Within GLLB-SC, Sr3OTe2 (space group C2/c, #15) is found to have a theoretical GLLB-SC direct–fundamental gap difference of 0.00 eV.